First-principles data

## cubic GaP, defect pair of the H interstitial and a Ga-site vacancy, charge -1, spin 1/2, about Cs symmetry, nucleus: Ga with 4 P at 2.35 to 2.38 Å, 2.35 Å from the atom with the most spin
HSE results
remark: the isotropic part lacks core polarization
⁶⁹Ga principal hyperfine coupling constant (smallest in magnitude): -51.5 MHz
middle principal value of A(⁶⁹Ga) by magnitude: -53.6 MHz
⁶⁹Ga A-tensor eigenvalue of largest magnitude: -56.9 MHz